Simulation summary

CsNa7Fe2O6 [No. 12] / PBE+U / volume: 17.0 A^3/atom